DFT results

RPBE predicts that the (10-10) surface of ScAlN2 (space group R-3m) (5.3 Å film) has a valence band maximum below the vacuum level of 4.34 eV.
GGA-PBEsol predicts that a 2D form of W₂S₃Se (space group Cm, #8) (1 layer) (remark: doubtful) has a valence band maximum below the vacuum level of 5.65 eV.
GGA-PBEsol gives a MgSnSb₂(11-20) slab (space group R3m, #160) (4.6 Å film) a valence band maximum below the vacuum level of 5.09 eV.
GGA-PBEsol gives the (11-20) surface of MgO2 (space group R-3m) (4.8 Å film) a valence band maximum below the vacuum level of 4.21 eV.
GGA-PBE predicts that a (11-20) slab of Al₄PAs₂Sb (about 8 Å thick (on the ordered crystal's own axes), with Bi for the outermost Sb) has a valence band maximum below the vacuum level of 5.00 eV.
LDA predicts that a SnGeSi(100) slab (space group C2/m, #12) (6.2 Å film, hydrogen-capped) has a valence band maximum below the vacuum level of 4.83 eV.
r²SCAN gives a (0001) slab of Al₂O₃ (about 13 Å thick) a valence band maximum below the vacuum level of 6.92 eV.
PBEsol+D3 predicts that a GaAl₂N₃(11-20) slab (space group P-3m1, #164) (5.8 Å film) has a valence band maximum below the vacuum level of 4.69 eV.
LDA predicts that the (10-11) surface of R8 Si (space group R-3) (10.5 Å film, hydrogen-capped) has a valence band maximum below the vacuum level of 4.42 eV.
HSE06@PBE gives a SnSiO₄(010) slab (space group Cmmm, #65) (12.9 Å film) a valence band maximum below the vacuum level of 8.59 eV.
Experiment gives AlN (P63mc) an ionisation energy of 9.5 eV (air-exposed epitaxial film, unchanged after sputter and anneal, synchrotron ARUPS). revPBE+D3 gives a layered hexagonal AlN(10-10) slab (space group P6₃/mmc, #194) (14.3 Å film) a valence band maximum below the vacuum level of 4.48 eV.
GGA-PBE gives a Be₃Zn₃S₄Se₂(010) slab (space group Cm, #8) (5.6 Å film) a valence band maximum below the vacuum level of 6.20 eV.
LDA predicts that neutral antisite tungsten on the sulfur sublattice (next to 3 W) in a sheet of W₂MoS₆ (27-atom cell) (remark: doubtful) has a valence band maximum below the vacuum level of 4.81 eV.
HSE06@PBE predicts that a sheet of In4Te3S (remark: doubtful) has a valence band maximum below the vacuum level of 5.56 eV.
HSE06 predicts that a 2D form of WSTe (space group R3m, #160) (2 layers) (remark: doubtful) has a valence band maximum below the vacuum level of 6.04 eV.
HSE06 predicts that the (11-20) surface of K4BePAs (space group R3m) (11.3 Å film) has a valence band maximum below the vacuum level of 2.93 eV.
r²SCAN gives a (010) slab of K₂Au₂GeSe₄ (about 10 Å thick (on the ordered crystal's own axes), with Te for the outermost Se) a valence band maximum below the vacuum level of 5.25 eV.
LDA predicts that neutral antisite bismuth on the antimony sublattice in a sheet of SnBiSbS₄ (28-atom cell) (remark: doubtful) has a valence band maximum below the vacuum level of 5.97 eV.
LDA gives a HfZrO₄(010) slab (space group Pc, #7) (10.1 Å film) a valence band maximum below the vacuum level of 7.21 eV.
HSE06@PBE predicts that the (110) surface of Ta2O5 (space group Cmmm) (3.7 Å film) has a valence band maximum below the vacuum level of 7.92 eV.
r²SCAN gives an InN(10-10) slab (6.1 Å film) a valence band maximum below the vacuum level of 5.30 eV.
r2SCAN+D3(BJ) predicts that a Hg₂STe(11-20) slab (space group R3m, #160) (8.8 Å film) has a valence band maximum below the vacuum level of 5.39 eV.
In experiments on SiO2 (amorphous), the ionisation energy is 9.4 eV. HSE03 gives a SiO₂(010) slab (space group Pna2₁, #33) (14.3 Å film) a valence band maximum below the vacuum level of 9.12 eV.
HSE06@PBE gives a 2D form of W₂S₃Te (space group Pmn2₁, #31) (2 layers) (remark: doubtful) a valence band maximum below the vacuum level of 5.95 eV.